calcium fluoride(010) surface (Pmc2$_{1}$), 16.7 Å film by HSE06@PBE -> valence band maximum below the vacuum level 9.68 eV [experiment: CaF2 (Fm-3m): ionisation energy = 11.96 eV (printed as work function, Fermi energy plus half the gap)]
Si3Ge5 (P-43m) by DFT-PBEsol -> cell volume per atom 21.8 Å³ per atom
platinum palladium telluride (PtPdTe$_{4}$) (P$\bar{3}$m1), Br incorporated on the Te sublattice (next to 3 Pt), 1 in 16 by DFT-PBE (remark: doubtful: it includes the strain energy of another functional's geometry) -> substitutional energy 0.39 eV
As$_{2}$Ga$_{2}$In$_{3}$P$_{3}$(010) surface (Cm), 6.2 Å film by DFT-r2SCAN (remark: doubtful: it includes the strain energy of another functional's geometry) -> γ$_{surf}$ 0.72 J/m²
intermetallic LiMgPtSn (F$\bar{4}$3m), neutral vacancy on the Pt sublattice, 32-atom cell, from the pure elements by DFT-PBEsol -> defect formation enthalpy ΔH$_{f}$ 2.55 eV
lutetium mononitride(001) surface (Fm$\bar{3}$m), 11.9 Å film by RPBE -> γ$_{surf}$ 1.12 J/m²
zirconium molybdenum phosphide (ZrMoP$_{2}$) (P$\bar{6}$m2) by DFT-PBE (remark: doubtful) -> N(E) within ~0.2 eV of E$_{F}$ 0.190 states/eV per atom
FeOCl-type titanium nitride iodide, 2D sheet, 2 layers by PBE+D3(BJ) (remark: doubtful: the k-mesh, or the interpolation on it, may be too coarse) -> work function φ 5.29 eV